Calculated properties

With r²SCAN+rVV10, we obtain for KTl2SbI6 [R3] a mean Bader basin volume V_Bader of K of 22.2 Å³, a mean Bader basin volume V_Bader of Tl of 35.3 Å³, a mean Bader basin volume V_Bader of Sb of 23.1 Å³ and a mean Bader basin volume V_Bader of I of 52.8 Å³. With r²SCAN, we obtain for ordered Ta₀.₅Nb₂.₅Pt [P-4m2] an ε2 at 3 eV excluding the intraband (Drude) term of 18 and an ε2 at 5 eV excluding the intraband (Drude) term of 11. Calculations on WLaGe₃ [P6₃/mmc] with r²SCAN yield an ε2 at 0.5 eV excluding the intraband (Drude) term of 33, an ε2 at 0.75 eV excluding the intraband (Drude) term of 38, an ε2 at 1 eV excluding the intraband (Drude) term of 29, an ε2 at 1.25 eV excluding the intraband (Drude) term of 27, an ε2 at 1.5 eV excluding the intraband (Drude) term of 17 and an ε2 at 2 eV excluding the intraband (Drude) term of 18. With r²SCAN, we obtain for LiHgPS4 [I-4] an energy spacing of the two uppermost valence bands of 0.42 eV.